MnFeCo$_2$ (No. 123) by r2SCAN => bulk modulus 205 GPa
CaMg$_7$WO$_4$(SO$_4$)$_7$ (No. 1) by r2SCAN0 => calculated band gap 7.8 eV
Re$_2$B$_2$C (No. 194) by r2SCAN => net moment 0.0 μB/atom
Sr$_3$P$_2$O (No. 167), (11$\bar{2}$0) face by r2SCAN => surface energy 0.6 J/m2